DFT results

crystal; space group; case; method; remark; result
ordered RhAs₀.₅Sb₀.₅; P2₁/c, #14; -; r2SCAN+SOC; -; electronic DOS in a window of about ±0.4 eV centered on the Fermi energy 0.448 states/eV per atom
Ga2AlB2As5; Cm; (010) surface, 7.4 Å film; DFT-PBEsol; -; VBM depth below vacuum 5.19 eV
IrK₂O₄; C2/m, #12; (001) surface plane, film 17.4 angstroms in thickness; DFT-HSE06; doubtful: it includes the strain energy of another functional's geometry; surface formation energy 0.35 J/m2
ordered Hg₀.₅Zn₀.₅Se; Pna2₁, #33; -; BLYP+D3; -; calculated direct gap E_g,dir 0.224 eV